First-principles data

formation of [TiF(OH)4]⁻ from aqueous [TiF(OH)3(H2O)2] with release of H2O and H⁺
functional: ωB97M-V/C-PCM//B3LYP-D4 with no outer waters and a literature proton hydration energy
remark: the same calculation in ωB97M-V/SMD missed its lab check
−log₁₀ K_a (T = 25 °C): 5.9

the gas-phase reaction Al(CH3CH(CH2)CH3)Br2 → Al(CH3)Br2 + CH3CHCH2
functional: transition-state theory on ωB97M(2)//PBE0-D3(BJ) with Lindemann falloff
remark: the same calculation in ωB97M-V missed its lab check on main-group rates
common logarithm of the gas-phase rate coefficient in s⁻¹ at 300 °C, N2 pressure 100 Pa: -1.6

β-silicon nitride, P substitutional on N, neutral off-center P on the N 6h site, 1×10²⁰ defects/cm³, 300 K, RTA
functional: PBEsol (partly with r2SCAN force constants) + T-matrix and Boltzmann transport
remark: the same calculation in r2SCAN missed its lab check; may not be converged in the phonon mesh; this method makes the pure crystal's conductivity far too high
frequency at which the cumulative κ_L reaches 50% of its total: 3.3 THz
MFP at the 50% point of the phonon thermal conductivity accumulation function: 280 nm

B19 IrW (Pmma, #51), single-crystalline, (101) top surface, I ∥ [010], specularity parameter p = 0 at all surfaces
functional: r2SCAN + a Boltzmann size-effect model
remark: not checked against measurements; its bulk resistivity comes from a calculation that missed its lab check
electrical resistivity at T = 295 K for a square cross-section interconnect line with 5 nm width: 21.3 micro-ohm cm
electrical resistivity at T = 295 K for a square cross-section interconnect line with 10 nm width: 17.0 micro-ohm cm
electrical resistivity at T = 295 K for a square cross-section interconnect line with 20 nm width: 14.4 micro-ohm cm

m-Hf0.5Zr0.5O2 (space group P21/c) with substitutional Gd at 12.5% and Si at 6.25% of cation sites plus charge-compensating vacancies at 3.12% of O sites, relaxed lattice parameters and positions (zero stress), one Hf13Zr13Gd4Si2O62 SQS, no configurational averaging
functional: GGA-PBEsol
remark: not checked against measurements
minimum pseudocubic lattice parameter: 5.207 Å
intermediate pseudo-cubic cell parameter: 5.218 Å
longest cell edge in the pseudocubic setting: 5.294 Å

amorphous Ga2O3, O atom (bonded to 3 Ga at 1.85 to 1.89 Å), defect-free, quenched sample 4
functional: r²SCAN
remark: such values missed their lab check; a learned potential made the glass
¹⁷O quadrupole coupling constant (C_Q): 5.48 MHz
asymmetry parameter η of the electric field gradient tensor: 0.32

Mo(CO)6(g) + 3 H2O2(g) → Mo(s) + 3 CO2(g) + 3 CO(g) + 3 H2O(g)
functional: CCSD(T) with measured sublimation enthalpies
enthalpy change of the reaction at 298 K: -9.42 eV

single Zn adatom on bare α-quartz SiO2(0001), closed by siloxane bridges
functional: transition-state theory on rev-vdW-DF2
remark: the same calculation in r2SCAN+rVV10 missed its lab check on barriers; the prefactor is assumed, and may be tenfold off; only a scale, as the barrier is under 3 kT
site-to-site jump frequency per path along the easiest direction at 25 °C: 3.5e+12 s⁻¹
site-to-site jump frequency per path along the easiest direction at 100 °C: 4.9e+12 s⁻¹
site-to-site jump frequency per path along the easiest direction at 250 °C: 7.8e+12 s⁻¹
site-to-site jump frequency per path along the easiest direction at 400 °C: 1.1e+13 s⁻¹

interstitial Sb impurity in hydrogenated silicon carbonitride dielectric (amorphous SiCN:H, [H] = 39 at.%), net charge 0, mean of per-cell minimum-energy sites
functional: r²SCAN
remark: not checked against measurements; the glass is a bond-switching model; the glass settled further in some cells
formation energy with μ_Sb = E(bulk Sb): 1.40 eV
solution energy relative to an isolated Sb atom: -1.14 eV

single rhenium adatom on suspended monolayer PtS2 (1T polytype) without defects
functional: rev-vdW-DF2 on r2SCAN+rVV10 geometries
remark: not checked against measurements; assumes that the spin changes freely
ΔE‡ for passage through the sheet, relative to the landing site: 1.36 eV
out-of-plane migration barrier through the layer, starting at the deepest site: 1.61 eV

the gas-phase dissociative ionization e⁻ + SbO(OH)2 → Sb(OH)2 + O⁺ + 2 e⁻
functional: ωB97M-V//ωB97X-D3(BJ)
remark: not checked against measurements
thermochemical threshold E_th(0 K): 17.02 eV

monoclinic hafnium oxide, As substitutional on O, ground-state structure at each charge state q
functional: HSE
remark: not checked against measurements
lowest principal value of the elastic dipole tensor for q = +1, E_F = E_VBM (positive = expansive): 6.2 eV
elastic dipole tensor, middle principal component, q = +1, E_F at VBM, positive if the defect expands the lattice: 14.3 eV
largest principal value of the elastic dipole tensor in charge state +1 with the Fermi level at the VBM (positive for lattice expansion): 22.5 eV